Calculated properties

With PBEsol ΔSCF on r2SCAN+rVV10 geometries, we obtain for an O atom (in HMgO; bonded to H and Mg; accepting an H bond from O) of the adsorbed product of the step O-Mg(C5H5)* + H2O → O-Mg(OH)* + CpH (earlier: MgCp2 binds at O-H and loses Cp as CpH) on silanol-terminated SiO2 (α-cristobalite, (101) face) with 4.9 single ≡Si–OH sites per nm² (coverage 0.61 per nm²) (remark: not checked against measurements; the product may have lower forms) a core-level O 1s binding-energy shift (relative to O bonded to 2 H in gaseous H2O) of -2.87 eV.